Simulation summary

Q: What does r2SCAN+rVV10 give for rhombohedral ZrY3K3S8 in R-3m, #166?
A: The E_f is -2.12 eV/atom.

Task: estimate the r2SCAN meta-GGA result for Li4TlBiO6 in C2.
Answer: E_f -1.52 eV/atom

Q: What does r2SCAN meta-GGA give for tetragonal ZnVTi2 in P4/mmm, #123?
A: The E_f is -0.14 eV/atom.

Task: estimate the r2SCAN meta-GGA result for orthorhombic Ti2ZrS in Pnma, #62.
Answer: E_f -0.95 eV/atom

Q: What does r2SCAN+U+rVV10 give for monoclinic MnCaKBr5 in C2/c, #15?
A: The E_f is -1.79 eV/atom.

Task: estimate the r2SCAN+U result for cubic Mn7AgO12 in Im-3, #204.
Answer: E_f -1.81 eV/atom

Q: What does r2SCAN meta-GGA give for monoclinic RhLaCaGe2 in C2/m, #12?
A: The E_f is -0.87 eV/atom.

Q: What does r2SCAN meta-GGA give for tetragonal Pd2RhSc3 in P4/mmm, #123?
A: The E_f is -0.96 eV/atom.